We ran HSE on a Si_Ga center in orthorhombic Sr2Au3Ga (space group Pmm2) (1 in 4) and found that its ΔE_sub is 0.2 eV.
We ran r²SCAN on a Sb_Mg center in trigonal Ca2MgS3 (space group P-3m1) (1 in 4) and found that its ΔE_sub is 4.8 eV.